Computed values

Compound  Space group  System  Method  Remark  Result
VRu3Ge2  P4/mmm, No. 123  -  PET-OMat-S (machine-learned potential)  without LO-TO splitting  maximum zone-center phonon frequency (no LO-TO splitting) 284 cm-1
(100) Mg2Cd3S5 surface  I-4m2, No. 119  8.2 Å slab  HSE06  -  valence band maximum below the vacuum level 6.8 eV
CaIr2In7  I4/mmm  -  r2SCAN+SOC  -  electronic density of states near the Fermi level (within about 0.2 eV) 0.517 states/eV per atom
CdHg5STe5  Cm  neutral Cd interstitial, 36-atom cell  LDA  doubtful: a label or description may not fit the structure that was computed  calculated ε(lowest unoccupied) − ε(highest occupied) 0.000 eV
Nb3Rh  P4/mmm, No. 123  neutral v_Nb (next to 8 Nb), periodic cell with 32 atoms  HSE06  -  electronic density of states near the Fermi level (within about 0.4 eV) 0.673 states/eV per atom
Sc2In2AlN5  R-3m, No. 166  neutral v_In, periodic cell with 40 atoms  r²SCAN  doubtful: the moment doesn't fit the electron count, so bands are partly filled on this k-mesh  M_tot per cell 1.285 Bohr magnetons; maximum local spin moment 0.430 Bohr magnetons
As2SeSBr2  Pm  -  PET-OMat-S+D3(BJ) (machine-learned potential)  -  average volume per atom 26 Å³/atom
MoPt3Pd3  -  slab cut parallel to the (0001) plane, ca. 9 Å thick, in the ordered crystal's own setting, outermost Pd sites occupied by Cu  PBEsol  -  average nearest-neighbor distance 2.628 Å; thickness between the outermost atoms 6.664 Å; distance from a substituted site to the nearest host atom in the film 2.626 Å
HfZrTaNbSn2  C2, No. 5  -  optPBE-vdW  -  average volume per atom 21 Å³/atom
(100) RhNiP surface  P4/nmm, No. 129  6.9 Å slab  PBEsol  -  surface energy σ 2.0 J m⁻²
(110) MgSnBi2 surface  I-42d, No. 122  11.9 Å slab  HSEsol  -  electron affinity χ 4.2 eV
Ba3LaFe2O9  P-3m1  neutral Fe vacancy, 30-atom cell, from the pure elements  PBEsol  -  defect formation enthalpy ΔH_f 7.9 eV